Simulation summary

1. monoclinic HfO2 in P21/c, interstitial H next to interstitial O, net spin 1 μB at charge -2 and 0 μB at charge -3, in a metastable form at charge -3: DFT-HSE06 (remark: one charge is never the lowest (negative U); the pair isn't bound at some charges; one vibration describes it poorly; the host also self-traps holes; such values missed their lab check) FWHM at 0 K of the luminescence from hole capture by a centre of charge -3 0.43 eV
2. 2H-AlN, phosphorus substituting for aluminum, net spin 1 μB at charge -1 and 0 μB at charge -2: HISS (remark: one charge is never the lowest (negative U); such values missed their lab check) FWHM at 0 K of the luminescence from hole capture by a centre of charge -2 0.58 eV
3. ordered Hf0.5Zr0.5O2 in Pc, oxygen interstitial, net spin 1 μB at charge -1 and 0 μB at charge -2: DFT-HSE06 (remark: one charge is never the lowest (negative U); such values missed their lab check) luminescence band width at 0 K for capture of an electron by the defect with charge -1 0.65 eV
4. β-N4Si3, boron–vacancy complex (B_Si–V_N), on the N site with 3 Si neighbours at a mean 1.73 Å, net spin 0 μB at charge +2 and 1 μB at charge +1: HISS (remark: one charge is never the lowest (negative U); such values missed their lab check) luminescence band width at 0 K for capture of an electron by the defect with charge +2 0.64 eV
5. cubic BN, manganese substituting for boron, net spin 3 μB at charge +1 and 4 μB at charge 0, in a metastable form at charge +1: HISS (remark: such values missed their lab check) luminescence band width at 0 K for capture of an electron by the defect with charge +1 0.57 eV, FWHM at 0 K of the luminescence from hole capture by a centre of charge 0 0.53 eV
6. α-GaN, magnesium–zinc complex (Mg_Ga–Zn_Ga), net spin 1 μB at charge -1 and 0 μB at charge -2: HISS (remark: the pair isn't bound at some charges; such values missed their lab check) luminescence band width at 0 K for capture of an electron by the defect with charge -1 0.46 eV, FWHM at 0 K of the luminescence from hole capture by a centre of charge -2 0.37 eV
7. Si-I, complex of substitutional gold and vanadium at an interstitial site, net spin 1 μB at charge +1 and 2 μB at charge 0: DFT-HSE06 (remark: may be a broken-symmetry spin state; such values missed their lab check) luminescence band width at 0 K for capture of an electron by the defect with charge +1 0.05 eV, FWHM at 0 K of the luminescence from hole capture by a centre of charge 0 0.09 eV
8. 4H-SiC in P63mc, Sc on Si's site next to a vacancy of C, on the hexagonal site of C and the quasi-cubic site of Si, net spin 0 μB at charge -1 and 1 μB at charge -2: DD-r2SCAN (remark: the spin is unsure; a lower electronic state was found; such values missed their lab check) FWHM at 0 K of the luminescence from hole capture by a centre of charge -2 0.39 eV